Computed values

| crystal | case | theory | remark | average ECN of Gd | average Gd bond length [Å] | avg. Gd partial charge (Bader) [e] | nearest-neighbor Gd–Gd distance [Å] | minimum distance r_min from Gd to the O vacancy site [Å] | mean Δ(bond vector) far from dopants [Å] |
|---|---|---|---|---|---|---|---|---|---|
| unsupported (001) nanosheet comprising 6 cationic layers of antipolar Pbca-HfO2 | indexed on a 10.0 × 5.2 × 5.0 Å cell, bare, doped with 2 Gd for Hf and 1 O vacancy per 52 Å² cell, dopants in the outermost cation layer | r2SCAN+rVV10 | not checked against measurements | 5.35 | 2.248 | 2.09 | 5.92 | 2.19 | 0.01 |